DFT results

amorphous HfO2, reaction Hf-O + H2O → Hf-OH + H-O of one molecule with one Hf-O bond, at one 2.08 Å bond picked for a low transition state, with the attacked Hf bonded to 6 O, and the leaving O to 3 Hf at angles of 106° and 147° to the bond, before the molecule comes by r²SCAN+rVV10 (remark: a learned potential made the glass) → atoms-in-molecules (AIM) charge on the Hf undergoing attack 2.65 e, atoms-in-molecules (AIM) net charge of the leaving oxygen -1.31 e